DFT results

Sc$_3$CoAu$_2$ in P4/mmm, at the lattice parameters of Sc$_3$CoPd$_2$ by HSE06 → DOS near E$_F$ (about ±0.2 eV) 0.511 states/eV per atom